First-principles data

Calculations on trigonal Ba3TaVO8 in P-3 with r2SCAN meta-GGA yield a mean atomic volume of 15.6 Å3/atom.
Calculations on tetragonal Be4MnN4Cl in I-4 with r²SCAN+rVV10 yield a mean atomic volume of 9.0 Å3/atom.
Calculations on hexagonal Ti3SnV2S4 in P-6m2 with DFT (PBE) yield a mean atomic volume of 15.4 Å3/atom.
With r²SCAN+U, we obtain for monoclinic CuVF8 in C2/m a mean atomic volume of 14.1 Å3/atom.
Calculations on monoclinic BPH3F5 in P2_1/m with r²SCAN+D4 yield a mean atomic volume of 10.6 Å3/atom.
With r2SCAN meta-GGA, we obtain for BaRu2O4 in P21/m (no spin) a mean atomic volume of 14.0 Å3/atom.
Calculations on cubic TiFeH6 in F-43m with DFT (PBE) yield a mean atomic volume of 6.5 Å3/atom.
With r²SCAN+U, we obtain for He2CoFeF6 in P2/m a mean atomic volume of 11.3 Å3/atom.